Computed values

When LiZn<sub>2</sub>InS<sub>4</sub> [I-42m] is calculated with r²SCAN, the shear elastic modulus is 26 GPa and the Young's modulus is 67 GPa.
When In6Se3S4 [R3] is calculated with r²SCAN, the shear elastic modulus is 26 GPa and the Young's modulus is 67 GPa.
We ran r²SCAN+U on Er<sub>2</sub>Mo<sub>2</sub>O<sub>7</sub> [P2<sub>1</sub>] and found that its shear elastic modulus is 68 GPa and its Young's modulus is 178 GPa.
We ran r²SCAN on phenakite (Be<sub>2</sub>SiO<sub>4</sub>) and found that its shear elastic modulus is 104 GPa and its Young's modulus is 264 GPa. Experimentally, it has a shear modulus of 98.9 GPa (phenacite, single crystal, 298 K, isotropic average).
When Sr<sub>2</sub>RhMoO<sub>6</sub> [I4/m] is calculated with r²SCAN+U, the shear elastic modulus is 72 GPa and the Young's modulus is 190 GPa.
When Ni3GaB [Pm-3m] is calculated with r²SCAN, the shear elastic modulus is 57 GPa and the Young's modulus is 156 GPa.
When NiHfGe<sub>2</sub>O<sub>7</sub> [P1] is calculated with r²SCAN, the shear elastic modulus is 59 GPa and the Young's modulus is 150 GPa.
We ran r²SCAN on NbS<sub>4</sub> [P4/mcc] and found that its shear elastic modulus is 57 GPa and its Young's modulus is 136 GPa.
When Zr3Te4 [R3m] is calculated with r²SCAN+rVV10, the shear elastic modulus is 26 GPa and the Young's modulus is 66 GPa.
We ran r²SCAN on W<sub>6</sub>RuPt [Pm-3] and found that its shear elastic modulus is 120 GPa and its Young's modulus is 319 GPa.
When Hf4C3F2 [P-3m1] is calculated with r²SCAN+D4, the shear elastic modulus is 58 GPa and the Young's modulus is 145 GPa.
We ran r²SCAN on Sc7Zn3B10 [Amm2] and found that its shear elastic modulus is 114 GPa and its Young's modulus is 269 GPa.
When AuInGa [R-3m] is calculated with r²SCAN, the shear elastic modulus is 18 GPa and the Young's modulus is 50 GPa.
We ran r²SCAN on NaBaBr<sub>3</sub> [Pnma] and found that its shear elastic modulus is 10 GPa and its Young's modulus is 25 GPa.
We ran r²SCAN on Ni10Ge2SbO16 [R-3m] and found that its shear elastic modulus is 72 GPa and its Young's modulus is 192 GPa.
When Sm<sub>3</sub>O<sub>3</sub>(PO<sub>4</sub>) [P2<sub>1</sub>/c] is calculated with r²SCAN, the shear elastic modulus is 40 GPa and the Young's modulus is 105 GPa.
When Bi<sub>2</sub>FeScO<sub>6</sub> [P2<sub>1</sub>] is calculated with r²SCAN+U, the shear elastic modulus is 54 GPa and the Young's modulus is 136 GPa.
When CaMg5Au [Cmcm] is calculated with r²SCAN, the shear elastic modulus is 19 GPa and the Young's modulus is 50 GPa.
When ZnBe<sub>26</sub>O<sub>27</sub> [F-43m] is calculated with r²SCAN, the shear elastic modulus is 154 GPa and the Young's modulus is 374 GPa.
We ran r²SCAN+rVV10 on Os<sub>3</sub>O<sub>6</sub>Br<sub>4</sub> [Pmmm] and found that its shear elastic modulus is 49 GPa and its Young's modulus is 121 GPa.
We ran r²SCAN on SrPd<sub>2</sub>Al<sub>2</sub> [P4/nmm] and found that its shear elastic modulus is 24 GPa and its Young's modulus is 66 GPa.
We ran r²SCAN on L12 VNi<sub>3</sub> and found that its shear elastic modulus is 91 GPa and its Young's modulus is 241 GPa.
We ran GGA-PBEsol on Ta<sub>2</sub>Cr<sub>4</sub>Si<sub>5</sub> [Ibam] and found that its shear elastic modulus is 137 GPa and its Young's modulus is 343 GPa.
When Bi2FeGaO6 [R3] is calculated with r²SCAN+U, the shear elastic modulus is 40 GPa and the Young's modulus is 107 GPa.